Calculated properties

Formula & Symmetry & System & Functional & Average volume per atom [Å³ per atom] \\
\hline
WCr$_{2}$MnB$_{4}$ & Imm2 & nonmagnetic calculation & DFT-PBE & 8.9 \\
PrPt$_{2}$Be & P6$_{2}$22 & nonmagnetic calculation & DFT-PBE & 18.5 \\
Eu$_{4}$Bi$_{2}$O & I4/mmm & - & r²SCAN+rVV10 & 28.9 \\
Li3SbS4 & I-42m & - & r²SCANh & 21.7 \\